Calculated properties

According to rev-vdW-DF2, HfZr3CN3 in P4mm, No. 99 has a density of states within about 0.2 eV of the Fermi level of 0.297 states/eV per atom.